First-principles data

1. Rh in Fm-3m, Cu-O pair (Cu on Rh's site and interstitial O), 108-site supercell, 1.84 Å apart, sharing no host neighbours, O beside 3 Rh: DFT-r2SCAN minimum O-Rh distance 1.92 Å